First-principles data

Crystal; Space group; Method; Remark; ω_max(Γ) [cm⁻¹]
KSnH; P2₁/m, no. 11; DFT-r2SCAN; without LO-TO splitting; 1518